Computed values

[RPBE on rescaled r2SCAN geometries] TaC [Fm-3m], P bound to the C vacancy (remark: not checked against measurements; the small cell strains the interstitial, raising its energy): log10 of the vacancy concentration per host atom required to trap 50% of the P at 100 °C = -68.1, log10 of the vacancy concentration per host atom required to trap 50% of the P at 400 °C = -37.2, log10 of the vacancy concentration per host atom required to trap 50% of the P at 800 °C = -23.0
[r2SCAN] Ta [Im-3m], bound vacancy–phosphorus pair (remark: not checked against measurements): log10 of the vacancy concentration per host atom required to trap 50% of the P at 100 °C = -52.1, log10 of the vacancy concentration per host atom required to trap 50% of the P at 400 °C = -29.3, log10 of the vacancy concentration per host atom required to trap 50% of the P at 800 °C = -18.7
[RPBE on rescaled r2SCAN geometries] IrO2 [P4_2/mnm], P bound to the O vacancy (remark: not checked against measurements): log10 of the vacancy concentration per host atom required to trap 50% of the P at 100 °C = -37.4, log10 of the vacancy concentration per host atom required to trap 50% of the P at 400 °C = -20.8, log10 of the vacancy concentration per host atom required to trap 50% of the P at 800 °C = -13.2
[r2SCAN] RhSi [Pnma], P bound to the Si vacancy (remark: not checked against measurements; the lowest interstitial has a host atom off its site, which may take a high barrier to reach; in the undisturbed crystal it would dissolve less, bind to vacancies more strongly and perhaps move faster): log10 of the vacancy concentration per host atom required to trap 50% of the P at 100 °C = -72.6, log10 of the vacancy concentration per host atom required to trap 50% of the P at 400 °C = -40.1, log10 of the vacancy concentration per host atom required to trap 50% of the P at 800 °C = -25.1
[PBEsol on rescaled r2SCAN geometries] Ni2Si [Pnma], P trapped at a vacancy of Ni, the lowest of the inequivalent Ni sites (remark: not checked against measurements; the lowest interstitial has a host atom off its site, which may take a high barrier to reach; in the undisturbed crystal it would dissolve less, bind to vacancies more strongly and perhaps move faster; includes the vacancy's move to another kind of site): log10 of the vacancy concentration per host atom required to trap 50% of the P at 100 °C = -35.2, log10 of the vacancy concentration per host atom required to trap 50% of the P at 400 °C = -19.8, log10 of the vacancy concentration per host atom required to trap 50% of the P at 800 °C = -12.7